Formula	Symmetry	Case	Functional	Remark	Density of states at the Fermi level [states/(eV atom)]
nickel monosilicide	Pnma	random substitution of nickel by molybdenum, c = 12.0/100 per lattice site, or 24% relative to Ni sites only	r²SCAN on PBEsol geometries	a cell changed shape, which a film might not allow	0.37